First-principles data

* MoW$_2$ [#65]: OFR2 theoretical E$_{gap}$ 0.0 eV